Calculated properties

| Crystal | Symmetry | System | Method | Remark | Result |
|---|---|---|---|---|---|
| amorphous In-Ga-Zn-O (In:Ga:Zn = 1:1:4) | - | Zn atom (bonded to 4 O at 1.95 to 2.07 Å), quenched, defect-free, sample ID 4 | r2SCAN | such values missed their lab check; a learned potential made the glass; the sign means little, as η is near 1 | QCC C_Q for Zn-67 -15.6 MHz; EFG tensor asymmetry 0.96 |
| beta-gallium oxide | C2/m | Ni_Ga, Ga site surrounded by 6 O atoms averaging 2.00 Å away, m_tot(q = +1) = 0 μB, m_tot(q = 0) = 1 μB | r2SCAN | the host also self-traps holes; such energies were too low in their lab check | Franck-Condon photoionization energy for hole release from charge +1 1.67 eV |
| amorphous In-Ga oxide (In:Ga = 1:5) | - | In atom (neighbours O at 2.08, 2.10, 2.15, 2.23 and 2.25 Å; nearest metal Ga at 3.08 Å; 3.14 Å from the defect) at interstitial H (charge 0; as H on metal; nearest metals Ga at 2.2 Å, Ga at 2.9 Å, In at 3.1 Å, Ga at 3.3 Å and Ga at 3.3 Å) | LAK on r2SCAN geometries | a learned potential made the glass; the structure isn't a minimum in HSE06; the isotropic part lacks core polarization; this form is never the stable one in HSE06 | ¹¹⁵In hyperfine tensor average (Axx + Ayy + Azz)/3 -23.1 MHz; weakest principal hyperfine coupling to the indium-115 nucleus -22.3 MHz; ¹¹⁵In hyperfine coupling tensor principal component (intermediate in magnitude) -23.0 MHz; ¹¹⁵In hyperfine interaction along the principal axis of strongest coupling -23.9 MHz |
| atomic H adsorbed on Ni/Si-terminated NiSi(111) precovered with 7.8 Si per nm² | - | 1.16 nm² cell | r2SCAN+rVV10//rev-vdW-DF2 | the same calculation in rev-vdW-DF2 missed its lab check on clean surfaces; the surface itself rearranges | E_form (ref. H2(g)) -0.35 eV; shift in adsorption energy vs. the clean surface (positive if weaker) 0.39 eV |
| Be12Nb | I4/mmm | after r2SCAN structural relaxation | LAK | - | average carrier speed at the Fermi level 7.46 ×10⁵ m/s |
| diamond-cubic Ge | Fd-3m | Au on Ge's site, net spin 0 μB at charge +1 and 1 μB at charge 0 | HSE06 + one-dimensional multiphonon theory | the spin is unsure; from an extrapolated curve; such values missed their lab check badly, and real capture can be far faster | hole capture cross section by direct multiphonon emission at 300 K for the defect in charge state 0 5.5e-14 cm²; hole capture cross section by direct multiphonon emission at 150 K for the defect in charge state 0 8.2e-14 cm²; hole capture cross section by direct multiphonon emission at 450 K for the defect in charge state 0 4.1e-14 cm²; Cp (300 K, direct multiphonon capture, defect charge q = 0 before capture) 1e-06 cm³/s; local Arrhenius activation energy of the cross-section for capturing a hole at charge 0, near 300 K -0.02 eV |
| low-density amorphous InGaZnO4 (4.75 g/cm³) | - | Ga atom (bonded to 4 O; 2.47 Å from the defect) at interstitial H (charge -1; as a hydroxyl; nearest metals Ga at 2.5 Å, Zn at 2.5 Å, Ga at 2.9 Å, Zn at 2.9 Å and Zn at 3.2 Å) | HSE06 on r2SCAN geometries | such values missed their lab check; a learned potential made the glass; metals trap two of the electrons, and in HSE06 such forms are almost never as stable as charge +1; includes a lasting rearrangement of the glass | nuclear quadrupole coupling constant C_Q of ⁷¹Ga 19.2 MHz |
| Rh(CH3C(O)CHC(CH2)O)(acac) adsorbed on Si-terminated MnP-type RhSi(011) (axes b < a < c) | - | acac: acetylacetonate | r2SCAN+rVV10//rev-vdW-DF2 | the same calculation in rev-vdW-DF2 missed its lab check | formation energy relative to Rh(s), CH4(g), H2O(g) and H2(g) 9.76 eV |
| gaseous MoO2FCl | - | name: chlorofluorodioxomolybdenum | CCSD(T)//ωB97X-D3(BJ) | not checked against measurements | IE_v 12.38 eV; adiabatic ionisation potential (AIP) 12.01 eV; EA (vertical) 1.39 eV; adiabatic electron affinity 2.30 eV; vertical photodetachment energy of the anion 2.81 eV |
| monoclinic HfO2 | P21/c | Br on O's site, on the O site with 3 Hf neighbours at a mean 2.08 Å, net spin 1 μB at charge 0 and 0 μB at charge -1 | r2SCAN | one charge would lose its carrier to a band; this method missed its lab check | E(−/0) - E_VBM 4.61 eV; E_CBM - E(−/0) -0.03 eV |
| thermal ALD of RuAl on Al-terminated RuAl(100) from [RuCl2(CO)3]2, then Al(N(CH3)2)3, then H2 | - | doses: 10 Pa for 2 s then 100 Pa for 10 s then 100 Pa for 10 s, with 5 s purges | a mean-field microkinetic model on RPBE//rev-vdW-DF2 (worse than guessing on published processes) | this model missed its lab check; growth from the precursor alone may be false; the model has no sink for the precursor's carbon, so any that stays limits growth; no growth of RuAl, with solid C favoured; that may be false, as this functional puts deposition too far uphill; the co-reactant alone keeps depositing its own metal; not yet steady | net areal density of Al atoms added per cycle at 400 °C -0.0051 atoms/nm²; net areal density of Ru atoms added per cycle at 400 °C 0.00 atoms/nm² |
| a-SiO2 with 4.1 surface OH sites per nm² | - | band of the C-H stretch of CH3 bonded to N (2 modes per cell) at the reacting site before the step O-H* + O-SiMe2(NMe2)* → (O)2SiMe2* + HNMe2 (earlier: SiMe2(NMe2)2 binds at O-H and loses NMe2 as HNMe2), slab model with a cell area of 1.5 nm² | r2SCAN+rVV10 | not checked against measurements; one small patch, and a learned potential made the glass | infrared band strength per cell for out-of-plane polarisation 13 km/mol |
| sphalerite-type AlN with Zn and Hf occupying 16.7% and 16.7% of the cation sublattice, respectively | - | σ = 0, single SQS configuration, Al32Zn8Hf8N48 | HSE06 on r2SCAN+rVV10 geometries | not checked against measurements | VBM relative to wurtzite, aligned at the anions -0.38 eV; E_CBM − E_CBM(wurtzite), aligned at the anions -0.51 eV |
| bare Ru(0001) | - | reaction [I]* + Ru(EtCp)2 → EtCp* + [I]Ru(EtCp) (Ru(EtCp)2 = bis(ethylcyclopentadienyl)ruthenium) at a full inhibitor layer of iodoethane (bound by EtI → C2H4* + I* + ½ H2; 2.5 per nm²), 1.57 nm² cell, gas at 10 Pa | transition-state theory on r2SCAN+rVV10 | not checked against measurements; from a constrained structure, not a true saddle; with estimated vibrations | log10 of the site-normalised net rate (s⁻¹) at 150 °C, parallel reactions not considered -35.6; log10 of the site-normalised net rate (s⁻¹) at 250 °C, parallel reactions not considered -28.3; log10 of the site-normalised net rate (s⁻¹) at 350 °C, parallel reactions not considered -23.3 |
| Cu2LaGe2 | I4/mmm | after r2SCAN structural relaxation | PBEsol | - | average carrier speed at the Fermi level 7.78 ×10⁵ m/s |
| wurtzite-structure Al0.75Sc0.25N with 6.25% anion-site occupancy by oxygen and 2.08% charge-compensating metal-site vacancies | - | (0001) film, -1% biaxial strain, one Al35Sc12N45O3 SQS, single-domain | r2SCAN | not checked against measurements | elastic constant C11 327 GPa; elastic constant C12 152 GPa; elastic constant C13 121 GPa; elastic constant C33 276 GPa; elastic constant C44 95 GPa |
| adsorbate-free W(110) surface | - | ordered monolayer of the thiol C6H5F9S (R-SH → RS* + ½ H2, R = 1H,1H,2H,2H-perfluorohexyl) | BEEF-vdW on rev-vdW-DF2 geometries | this kind of calculation missed its lab check | grafting density σ with minimum energy per molecule (σ = 2.36, 2.83 or 3.54) 2.83 molecules/nm² |
| GaF3(01-12) at its sixfold site | - | reaction Ga* + F* + Hacac(g) → Ga(acac)* + HF(g) at a top Ga atom (originally bonded to 6 F), 2.01 nm² cell | HSE06-D3(BJ)//r2SCAN+rVV10 | not checked against measurements | ligand uptake energy (negative = exothermic) -1.16 eV |
| amorphous In-Ga-Zn-O (In:Ga:Zn = 1:3:2) | - | O atom (bonded to 3 Ga; 2.69 Å from the defect) at an O vacancy holding one H (charge +1; as H on metal; the missing O was bonded to 1 In and 3 Ga; nearest metals Ga at 1.6 Å, Ga at 2.3 Å, In at 2.4 Å, Ga at 2.5 Å and Ga at 3.1 Å) | r2SCAN | not checked against measurements; a learned potential made the glass; without the cell's charged background, about 0.2 eV higher per unit of positive charge; with the core hole its sign may differ | initial-state O 1s binding energy relative to the average for oxygen in the defect-free film 1.00 eV; O 1s binding energy shift without final-state effects, relative to the same atom in the absence of the defect 0.20 eV |
| interstitial F at the coincidence interface of tetragonal MoSi2(110) with Ti-terminated TiN(111) | - | one solute atom per 0.71 nm², matched at 4:9 surface cells, rotated by 0.1°, TiN strained by 0.9% and 0.6% | r2SCAN | not checked against measurements; an idealized interface, with no sites tried inside the TiN; the conductor would break within itself first | E_seg,FS (interstitial site in bulk MoSi2, solute on the TiN fracture surface, negative if favourable) -8.02 eV |
| ordered Ga0.125Al0.875N | Cm | Y_Ga, chemically ordered alloy | r2SCAN with HSE06 band edges | - | max. stable charge state q 1 e; lowest value of q among the stable charge states 0.00 e |
| freestanding (010)-oriented monoclinic ZrO2 (P21/c) thin film with a thickness of 6 cation layers | - | H2O coverage of 2 per 27 Å² on each side | one-shot HSE06 on r2SCAN+rVV10 orbitals and geometries | not checked against measurements; sensitive to the arrangement of H; the k-mesh can miss a band edge | bulk-referenced EA on the higher-vacuum-level side of the slab 1.48 eV; χ (bulk CBM, lower-E_vac side) 0.93 eV |
| 4H-silicon carbide | P63mc | Vac_Si-C_Si complex, 4H polytype, charge -2, spin 1, on the hexagonal site of Si and the quasi-cubic site of Si, about C1 symmetry, nucleus: C with 3 Si at 1.82 to 1.83 Å, 3.42 Å from the atom with the most spin | HSE06 | - | principal ¹³C hyperfine coupling constant of smallest magnitude 29.6 MHz; intermediate-magnitude principal value of the ¹³C hyperfine tensor 30.1 MHz; ¹³C hyperfine tensor eigenvalue with the largest absolute value 104 MHz; core-polarization correction to the ¹³C Fermi-contact hyperfine coupling -28.5 MHz |
| the gas-phase reaction Zn(C2H5)F → ZnF + C2H5 | - | - | rev-vdW-DF2//PBE0-D3(BJ) | not checked against measurements | reaction enthalpy at 298 K 284.0 kJ/mol |